crystal  system  functional  remark  vertical trap level E<sub>T</sub> − E<sub>V</sub>(a-HfO<sub>2</sub>) for charge +1 → 0 [eV]  relaxation energy after the vertical transition from charge +1 to 0 [eV]  vertical trap level E<sub>T</sub> − E<sub>V</sub>(a-HfO<sub>2</sub>) for charge 0 → +1 [eV]  relaxation energy after the vertical transition from charge 0 to +1 [eV]  mass-weighted displacement ΔQ between charge states +1 and 0 [amu^½ Å]
O_i near the a-HfO<sub>2</sub>/a-SiO<sub>2</sub> interface  5.3 Å into the amorphous HfO2 from interface 1, bonded to 2 O at charge +2, bonded to 3 Hf at charge -2  DFT-HSE06  one site in one model; a metastable level; the glass itself may hold the carrier; the defect moves or rebonds away from this site; not converged with the cell's size; this method missed its lab check; includes rebonding  2.70  1.76  -0.12  1.06  19.8